Computed values

PBEsol run on Nb6Mo5Co [C2/m], neutral molybdenum vacancy (VMo) (site 2 of 3), 24-atom host supercell, chemical potentials taken from the elemental phases finished: E_f = 3.0 eV
PBEsol run on TaVPt6 [P4/mmm], neutral tantalum on the platinum site (Ta(Pt)) (next to 8 Pt and 4 V), 32-atom host supercell, chemical potentials taken from the elemental phases finished: E_f = -0.1 eV
HSE06 run on CaMn2NAs [Cmcm], neutral arsenic on the nitrogen site (AsN), 30-atom host supercell, chemical potentials taken from the elemental phases (remark: doubtful: it includes the strain energy of another functional's geometry) finished: E_f = 1.5 eV
HSE06 run on Ga5AlP4Sb2 [Pmm2], neutral aluminum vacancy (VAl), 48-atom host supercell, chemical potentials taken from the elemental phases (remark: doubtful: it includes the strain energy of another functional's geometry) finished: E_f = 5.3 eV
r²SCAN run on Ca2BiTaO6 [R-3], neutral O interstitial, 30-atom cell, from the pure elements (remark: doubtful: the cells may differ in a second way, such as a distortion that only some of them made, so their differences needn't come from the stated change) finished: E_f = 0.3 eV
r²SCAN run on Fe6Ga2B [P31m], neutral iron vacancy (VFe) (9-fold site), 27-atom host supercell, chemical potentials taken from the elemental phases finished: E_f = 1.3 eV
PBEsol run on Lu4Se3S [Pm-3m], neutral lutetium vacancy (VLu) (next to 2 S and 4 Se), 32-atom host supercell, chemical potentials taken from the elemental phases finished: E_f = 0.1 eV
r2SCAN+D3(BJ) run on PtSeTe [P-3m1], neutral platinum vacancy (VPt) (next to 6 Te), 36-atom host supercell, chemical potentials taken from the elemental phases finished: E_f = 2.6 eV
PBEsol run on Fe2Ge3 [P-4c2], neutral iron vacancy (VFe) (site 3 of 3), 40-atom supercell, Ge-rich conditions finished: E_f = 1.3 eV
LDA run on TiNi6Ge [P4/mmm], neutral nickel vacancy (VNi) (next to 4 Ge and 8 Ni), 32-atom host supercell, chemical potentials taken from the elemental phases (remark: doubtful: it includes the strain energy of another functional's geometry) finished: E_f = 1.4 eV
HSE06 run on Sc5SbTe4 [I4/m], neutral Te vacancy, 30-atom cell, from the pure elements (remark: doubtful: it includes the strain energy of another functional's geometry) finished: E_f = 2.5 eV
PET-OMAD-S (machine-learned potential) run on Mg3RhPt2 [P-3m1], neutral rhodium vacancy (VRh), 48-atom host supercell, chemical potentials taken from the elemental phases finished: E_f = 0.7 eV
HSE06 run on NiPS [Pca21], neutral sulfur vacancy (VS), 24-atom host supercell, chemical potentials taken from the elemental phases (remark: doubtful: it includes the strain energy of another functional's geometry) finished: E_f = 1.6 eV
r²SCAN run on IrCu2Al9 [P4/mmm], neutral aluminum on the copper site (AlCu), 48-atom host supercell, chemical potentials taken from the elemental phases finished: E_f = 0.2 eV
PET-MAD-S 1.6 (machine-learned potential) run on Y2Zr2N3 [P-1], neutral nitrogen vacancy (VN) (next to 3 Y and 3 Zr), 35-atom host supercell, chemical potentials taken from the elemental phases finished: E_f = 4.3 eV
r²SCAN run on BaTeI [C2/m], neutral I vacancy, 30-atom cell, from the pure elements finished: E_f = 2.9 eV
BLYP run on Ni2Si3 [P63/mmc], neutral nickel vacancy (VNi), 40-atom supercell, Si-rich conditions (remark: doubtful: it includes the strain energy of another functional's geometry) finished: E_f = 1.1 eV
PET-MAD-S 1.6 (machine-learned potential) run on AuAgIn4 [P4/mmm], neutral gold vacancy (VAu), 24-atom host supercell, chemical potentials taken from the elemental phases finished: E_f = 1.1 eV
r²SCAN run on MgLa2Si2 [P4/mbm], neutral lanthanum vacancy (VLa), 30-atom host supercell, chemical potentials taken from the elemental phases finished: E_f = 4.2 eV
PET-OMAD-S (machine-learned potential) run on Sc8Se3S4 [C2/m], neutral native selenium interstitial (Se(i)), 30-atom host supercell, chemical potentials taken from the elemental phases finished: E_f = -3.5 eV
LDA run on CoTeI [Pmmn], neutral I vacancy, 24-atom cell, from the pure elements (remark: doubtful: it includes the strain energy of another functional's geometry) finished: E_f = 3.1 eV
BLYP run on Ba5Pd2Bi [Fmmm], neutral barium vacancy (VBa) (14-fold site), 32-atom host supercell, chemical potentials taken from the elemental phases (remark: doubtful: it includes the strain energy of another functional's geometry) finished: E_f = 0.4 eV
r²SCAN run on ScPdSi [P31m], neutral Sc interstitial, 27-atom cell, from the pure elements (remark: doubtful) finished: E_f = 3.4 eV
mBEEF run on Y2TiNbSi2 [P-4m2], neutral titanium on the niobium site (TiNb), 24-atom host supercell, chemical potentials taken from the elemental phases (remark: doubtful: it includes the strain energy of another functional's geometry) finished: E_f = -0.2 eV